Simulation summary

β-SiC, vacancy on C's site, charge +2, no free-carrier scattering, 1e20 defects/cm³ / PBEsol (partly with r2SCAN force constants) + T-matrix and Boltzmann transport (remark: the same calculation in r2SCAN missed its lab check on dopants that give free carriers; the defect's scattering is probably a little low; may not be converged in the phonon mesh; from a small supercell, whose images affect the defect strongly; a lower structure may have been missed; this charge state may not be the stable one) / relative decrease in lattice thermal conductivity κL at room temperature 57 % / Δ(1/κ) at room temperature 2.7 m K/kW